| crystal | case | method | remark | result |
|---|---|---|---|---|
| amorphous In-Ga-O with In:Ga = 1:5 | Ga atom (bonded to 4 O; 3.65 Å from the defect) at an O vacancy (charge +2; the missing O was bonded to 2 Ga; nearest metals Ga at 2.7 Å, Ga at 2.7 Å, Ga at 2.9 Å, Ga at 2.9 Å and Ga at 3.4 Å) | LAK on r2SCAN geometries | such values missed their lab check; a learned potential made the glass; includes a lasting rearrangement of the glass | ⁷¹Ga quadrupolar coupling constant C_Q -11.8 MHz |
| a-In–Ga–Zn–O with cation ratio In:Ga:Zn = 4:1:1 | Ga atom (bonded to 4 O at 1.82 to 1.89 Å) (the lower in coupling of 2 such), melt-quench model no. 7, without defects | r2SCAN | such values missed their lab check; a learned potential made the glass | ⁷¹Ga quadrupolar coupling constant C_Q 11.8 MHz; asymmetry η_Q of the quadrupole coupling tensor 0.65 |
| amorphous Ga-Zn-O with Ga:Zn = 5:1 | Ga atom (bonded to 4 O; to 5 O without the defect; 2.25 Å from the defect) at an O vacancy (charge 0; the missing O was bonded to 3 Ga; nearest metals Ga at 1.6 Å, Ga at 1.7 Å, Ga at 2.3 Å, Ga at 3.2 Å and Ga at 3.3 Å) | HSE06 on r2SCAN geometries | such values missed their lab check; a learned potential made the glass; includes a lasting rearrangement of the glass | ⁷¹Ga quadrupolar coupling constant C_Q 29.7 MHz |
| amorphous Ga-Zn oxide (Ga:Zn = 2:1) | Ga atom (bonded to 4 O at 1.80 to 1.88 Å), defect-free, quenched sample 5 | r2SCAN | such values missed their lab check; a learned potential made the glass | ⁷¹Ga quadrupolar coupling constant C_Q -16.9 MHz; asymmetry η_Q of the quadrupole coupling tensor 0.67 |
| amorphous Ga-Zn oxide (Ga:Zn = 1:1) | Ga atom (bonded to 4 O; 3.17 Å from the defect) at interstitial H (charge +1; as a hydroxyl; nearest metals Zn at 2.2 Å, Zn at 2.5 Å, Ga at 2.7 Å, Zn at 2.7 Å and Ga at 2.8 Å) | HSE06 on r2SCAN geometries | such values missed their lab check; a learned potential made the glass; includes a lasting rearrangement of the glass | ⁷¹Ga quadrupolar coupling constant C_Q -27.8 MHz |
| amorphous In-Ga-Zn oxide (In:Ga:Zn = 1:4:1) | Ga atom (bonded to 4 O; 3.56 Å from the defect) at an O vacancy (charge +2; the missing O was bonded to 3 In and 1 Ga; nearest metals In at 2.4 Å, In at 2.5 Å, In at 2.5 Å, Ga at 2.5 Å and Ga at 3.2 Å) | r2SCAN | such values missed their lab check; a learned potential made the glass; includes a lasting rearrangement of the glass; the sign means little, as η is near 1 | ⁷¹Ga quadrupolar coupling constant C_Q -18.0 MHz; asymmetry η_Q of the quadrupole coupling tensor 0.98 |
| amorphous In-Ga-Zn oxide (In:Ga:Zn = 3:2:1) | Ga atom (bonded to 4 O; 2.57 Å from the defect) at interstitial H (charge +1; as a hydroxyl; nearest metals Ga at 2.4 Å, Ga at 2.6 Å, Ga at 2.6 Å, In at 2.6 Å and In at 2.9 Å) | HSE06 on r2SCAN geometries | such values missed their lab check; a learned potential made the glass | ⁷¹Ga quadrupolar coupling constant C_Q -21.0 MHz |
| a-In–Ga–Zn–O with cation ratio In:Ga:Zn = 1:3:2 | Ga atom (bonded to 4 O; 3.78 Å from the defect) at interstitial H (charge -1; as H on metal; nearest metals Zn at 1.6 Å, Ga at 1.9 Å, Ga at 2.7 Å, Zn at 2.7 Å and Zn at 3.6 Å) | HSE06 on r2SCAN geometries | such values missed their lab check; a learned potential made the glass; usually not the lowest form at this charge | ⁷¹Ga quadrupolar coupling constant C_Q 6.9 MHz |
| a-In–Ga–Zn–O with cation ratio In:Ga:Zn = 1:2:1 | Ga atom (bonded to 5 O; 3.73 Å from the defect) at interstitial H (charge -1; as H on metal; nearest metals In at 1.7 Å, Ga at 1.8 Å, Ga at 2.5 Å, Zn at 3.1 Å and Ga at 3.4 Å) | r2SCAN | such values missed their lab check; a learned potential made the glass; usually not the lowest form at this charge; includes a lasting rearrangement of the glass | ⁷¹Ga quadrupolar coupling constant C_Q 10.2 MHz; asymmetry η_Q of the quadrupole coupling tensor 0.03 |
| a-In–Ga–Zn–O with cation ratio In:Ga:Zn = 2:3:1 | Ga atom (bonded to 4 O at 1.84 to 1.88 Å), melt-quench model no. 4, without defects | HSE06 on r2SCAN geometries | such values missed their lab check; a learned potential made the glass | ⁷¹Ga quadrupolar coupling constant C_Q 11.6 MHz |
| amorphous In-Ga-O with In:Ga = 1:2 | Ga atom (bonded to 5 O; 3.85 Å from the defect) at an O vacancy (charge 0; the missing O was bonded to 3 In and 1 Ga; nearest metals In at 1.7 Å, Ga at 2.1 Å, In at 2.3 Å, In at 2.4 Å and Ga at 3.0 Å) | r2SCAN | such values missed their lab check; a learned potential made the glass | ⁷¹Ga quadrupolar coupling constant C_Q 16.7 MHz; asymmetry η_Q of the quadrupole coupling tensor 0.40 |
| a-InGaZnO4 at a low density of 4.75 g/cm³ | Ga atom (bonded to 4 O; 3.39 Å from the defect) at an O vacancy holding two H (charge 0; as two H on metals; the missing O was bonded to 1 In and 3 Zn; nearest metals Zn at 1.8 Å, In at 1.9 Å, Zn at 2.0 Å, Zn at 3.2 Å and Zn at 3.2 Å) | LAK on r2SCAN geometries | such values missed their lab check; a learned potential made the glass; includes a lasting rearrangement of the glass | ⁷¹Ga quadrupolar coupling constant C_Q 15.2 MHz |